Computed values

Formula	Space group	System	Functional	Remark	Substitution energy E_sub [eV]
monoclinic H2MnPCO6	C2/m	As on the P site, 1 in 4	r2SCAN meta-GGA	doubtful	3.93